DFT results

Task: estimate the r²SCAN result for oxygen interstitial (O_i) in amorphous Ga-Zn oxide with Ga:Zn = 2:1 (EF at the CBM, referenced to ½O2) (remark: a learned potential made the glass; not checked against measurements, and a related check on crystals missed).
Answer: standard deviation of the site-dependent formation energy for the charge state q = 0 0.15 eV and standard deviation of the site-dependent formation energy for the charge state q = -2 0.41 eV

Q: What does HSE give for the complex formed by substitutional barium on the hafnium site and an interstitial lithium atom (Ba_Hf–Li_i) in m-HfO2 (charge 0, spin 1/2, about C1 symmetry, nucleus: Hf with 7 O at 2.00 to 2.35 Å, 2.13 Å from the atom with the most spin) (remark: this charge is never the stable one; the isotropic part lacks core polarization)?
A: The isotropic component of the ¹⁷⁷Hf hyperfine tensor is -13.0 MHz and the axial part (A∥ − A_iso)/2 of the ¹⁷⁷Hf hyperfine tensor is 0.58 MHz.

Task: estimate the r²SCAN result for an O atom (bonded to 3 In at 2.07 to 2.21 Å) in amorphous In2O3 (defect-free, quenched sample 6) (remark: such values missed their lab check; a learned potential made the glass).
Answer: ¹⁷O C_Q 3.28 MHz and EFG asymmetry parameter η 0.48

Q: What does ωB97M-V/SMD//B3LYP-D4 give for HF2⁻ attack on the Si–N bond of Si(SiH3)2(NH2)–NHSiH3 (SiRN cluster model) in water (3 added explicit waters, c(etchant) = 1 mol/L, associative path instead of the lowest path located) (remark: this method missed its lab check; ωB97M-V's Si-N barriers are far below those from measured etch rates)?
A: The Gibbs free energy of activation ΔG‡ at 25 °C for the greatest climb from the reactants or any previously reached minimum is 52.6 kJ/mol.

Q: What does LAK with a full core hole on r2SCAN geometries give for an O atom (of a hydroxyl; neighbours In at 2.19 Å (which has 6 O), In at 2.23 Å (6 O), In at 2.40 Å (5 O); H at 0.980 Å; 0.98 Å from the defect) at interstitial H (charge +1; as a hydroxyl; nearest metals In at 2.6 Å, In at 2.6 Å, In at 2.9 Å, In at 3.2 Å and Ga at 3.4 Å) in amorphous indium gallium oxide with an atomic In:Ga ratio of 2:1 (1 eV broadening, energies calibrated against the measured ZnO peak) (remark: such values missed their lab check; a learned potential made the glass)?
A: The oxygen K-edge photoabsorption onset (defined by σ reaching 0.25 Mb) is 533.72 eV, the intensity-weighted mean energy of the O K-edge absorption (528–548 eV) is 538.97 eV, the O K-edge XANES peak energy (peak 1 of 2) is 536.1 eV and the energy of the 2nd of 2 peaks in the O K-edge XANES is 538.4 eV.

Q: What does r²SCAN give for the 10 non-hydroxyl O atoms (those within 4 Å of the defect) at interstitial H (charge +1; as a hydroxyl; nearest metals Ga at 2.5 Å, In at 2.7 Å, Zn at 2.7 Å, Zn at 2.7 Å and Zn at 2.9 Å) in amorphous phase of In-Ga-Zn-O with 1:1:2 cation stoichiometry (remark: not checked against measurements; a learned potential made the glass; without the cell's charged background, about 0.2 eV higher per unit of positive charge)?
A: The average initial-state O 1s core-level binding energy shift relative to the same atoms in the defect-free structure is 0.26 eV.

Q: What does r2SCAN+rVV10 give for Fe_2/(2×2)-O/Ru(0001) (θ_O = 0.25 ML, O at hcp sites) (minimum-energy geometry found, adsorbate–surface reaction allowed) (remark: this method missed its lab check; it reacts with the surface, and a lower structure may well be missing; the slab's magnetism may be an artefact)?
A: The cluster binding energy per atom vs. separated adatoms on the surface (positive = bound) is 0.75 eV, the E/atom above the bulk metal is 0.44 eV and the cohesive energy per atom of the adsorbed cluster, including its bonding to the surface, vs. free atoms (positive = bound) is 4.44 eV.

Q: What does r2SCAN molecular dynamics give for the recoil ejection of SiCl3 from the surface of 9.7 nm⁻² geminal-silanol α-quartz SiO2(0001) modified by Cl replacement of OH at 9.7 nm⁻² (single 15.58 eV recoil event, entire SiCl3 fragment knocked perpendicularly away from the surface, initially held by 1 Si–O bond with its Si atom 1.94 Å lower than the highest atom, lateral cell area 1.44 nm², 0 K)?
A: The ΔPE at 218.84 fs is 8.42 eV, the ΔPE at 269.05 fs is 9.79 eV, the ΔPE at 317.05 fs is 8.92 eV, the ΔPE at 364.71 fs is 8.10 eV and the ΔPE at 409.71 fs is 8.76 eV.

Task: estimate the r2SCAN+rVV10//rev-vdW-DF2 result for the reaction Co(iPr-dad)2* → Co(CH3CH(CH3)NCHCNCH(CH3)CH3)(iPr-dad)* + H* on Co/Si-terminated CoSi2(110) (iPr-dad: 1,4-diisopropyl-1,4-diazabutadiene) (remark: this method puts whole depositions too far uphill).
Answer: ΔE of reaction with adsorbates at infinite separation -2.13 eV

Q: What does HSE06 ΔSCF give for a Si atom (bonded to 1 F at 1.61 Å, 2 Si at 2.34 to 2.35 Å and 1 Ge at 2.35 Å; bonded to the added F; 0.9 Å into the Si0.75Ge0.25 from the interface) at a Si dangling bond (backed by two Si and one Ge) with added F (charge 0; 0.3 Å into the Si0.75Ge0.25 from the interface) in a stack of SiO2 on Si0.75Ge0.25(110) biaxially strained to the Si lattice constant (remark: atoms' shifts narrowly missed their lab check; one small model of the interface; the frozen core made Si's shifts 12% too large in test molecules)?
A: The Si 2p XPS chemical shift relative to the average binding energy inside defect-free Si0.75Ge0.25 is 0.79 eV.

Task: estimate the DD-r2SCAN result for C on B's site next to Si on B's site in BN in F-43m (in its lowest form at each charge) (remark: the pair may not be bound; not checked against measurements).
Answer: relaxation volume at charge +2, Fermi level at the top of the valence band 5.9 Å3, relaxation volume (charge state +2, electron reservoir at the CBM) 7.1 Å3, biaxial strain coefficient of the defect formation energy ((001) plane, tensile positive), lowest value over all orientations, charge state +2, Fermi energy at the valence-band edge -246 meV/%, upper bound over defect orientations of the formation energy change per unit tensile biaxial strain in the (001) plane, charge +2, Fermi level at VBM -230 meV/%, strain sensitivity of the defect formation energy under [110] uniaxial tensile stress, signed minimum over orientations (q = +2, Fermi level at VBM) -127 meV/% and maximum strain derivative of the defect formation energy over orientations, uniaxial tension along [110], charge state +2, Fermi level at the VBM -113 meV/%

Task: estimate the DFT-LDA result for an α-In2Se3-type Al2Te3 monolayer (octahedral-metal form with centred middle anion (AbCaB), at the polar phase's lattice) (remark: not checked against measurements; the gap closes away from the polar form, so it's sensitive to the k-mesh).
Answer: ΔE relative to the polar phase 148.27 meV per 5-atom cell

Q: What does r2SCAN+rVV10 give for initially bare Si0.5Ge0.5(100), with buckled dimers (p(2×2)), after adsorbing 9.8 H per nm² (1.23 nm² cell) (remark: a rebuilt layer, which a real surface needn't reach; one random arrangement of the alloy)?
A: The mean net atomic charge (Bader) before modification, surface Ge that gains 1 added H neighbors is 0.00 e, the mean Bader charge of surface Ge bonded to 1 added H, after modification is 0.10 e, the mean length of the intact back bonds to Ge, Si before the modification (surface Ge bonded to 1 H of the added atoms) is 2.491 Å and the mean length of the intact back bonds to Ge, Si after the modification (surface Ge bonded to 1 H of the added atoms) is 2.415 Å.

Task: estimate the r²SCAN result for B substituting for Si at the metastable form of the coincidence interface of Si-terminated NiSi2(111) with O-terminated α-quartz SiO2(0001) (substituting for Si 0.6 Å from the interface plane, towards the SiO2, one solute atom per 0.88 nm², matched at 7:4 surface cells, rotated by 19.1°, SiO2 strained by 2.4% and 2.4%) (remark: not checked against measurements; an idealized interface, with no sites tried inside the SiO2; the partner has distorted; the clean interface may be only metastable).
Answer: E_seg relative to a substitutional site in bulk NiSi2 (negative if bound) -0.22 eV

Task: estimate the r²SCAN result for an interstitial chlorine atom (Cl_i) in TaSi2 in P6222, no. 180 (most stable interstitial site, Cl with 6 Si + 2 Ta neighbours, Si host atoms relaxed away from ideal sites, relative to gas-phase Cl2) (remark: not checked against measurements).
Answer: heat of solution without zero-point correction 6.69 eV and solution energy E_sol including zero-point energy 6.72 eV

Q: What does harmonic transition-state theory on r2SCAN+rVV10//rev-vdW-DF2 give for the reaction Mo(N(CH3)2)4* → Mo(N(CH3)2)3* + N(CH3)2* on Si-terminated tetragonal MoSi2(112) precovered with 19.4 Mo per nm² (surface cell area 1.65 nm²) (remark: the same calculation in rev-vdW-DF2 missed its lab check on clean surfaces' barriers; may be too fast, as any rise to the separated fragments isn't counted)?
A: The log10(k1/s⁻¹), forward step, T = 200 °C is 9.2, the log10(k1/s⁻¹), forward step, T = 300 °C is 9.8, the log10(k1/s⁻¹), forward step, T = 400 °C is 10.2 and the log10 of the reactive sticking coefficient at 300 °C is 0.0.